## ZrSnSe4 in Imma, neutral Se vacancy (next to 2 Sn and 1 Zr), 24-atom cell
DFT-PBE results
density of states within about 0.4 eV of the Fermi level: 0.244 states/eV per atom

## hexagonal gallium monotelluride, 2D sheet, layer count 1
DFT (LDA) results
electron affinity: 3.96 eV

## PdSeTe in #156, I_Se, 1 in every 9 substituted
r2SCAN+rVV10 results
remark: doubtful: it includes the strain energy of another functional's geometry
substitution energy: 0.31 eV

## Ta3AlC2 in P63/mmc, Zn substituting for Al, 12.5% Zn
vdW-DF2 results
density of states within about 0.4 eV of the Fermi level: 0.227 states/eV per atom